Computed values

According to DFT-LDA, MoOBr3Cl in P1 (remark: doubtful: it includes the strain energy of another functional's geometry) has an enthalpy of mixing ΔH_mix from the I4 end members MoOBr4 and MoOCl4 of 2.552 meV/atom.